According to DFT-r2SCAN, tetragonal Ga2AlN3 (space group No. 119) (ε_biax = -1.5% in the (110) plane) has an a of 3.157 Å, a unit-cell parameter c of 13.15 Å, a density ρ of 5.283 g/cc, an average nearest-neighbor distance of 1.912 Å, a minimum distance from Al to its nearest neighbors of 1.885 Å and a longest Al bond length in the first coordination shell of 1.885 Å.
At the r2SCAN+D3(BJ) level, cubic Hf2WPt (space group No. 225) shows a density of states within about 0.2 eV of the Fermi energy of 0.226 states/eV per atom and a mean magnitude of the group velocity on the Fermi surface of 4.503 10⁵ m/s.